EAM (force field) gives Fe5Ni3 [C222] (+2% (001) biaxial strain, out-of-plane dimension fixed) (remark: doubtful: it relaxed to a cell whose proportions differ from the given one's by over 8%) an elastic strain energy of 14.30 meV atom⁻¹ and an average of the two in-plane principal stresses (tension taken as positive) of 9.599 GPa.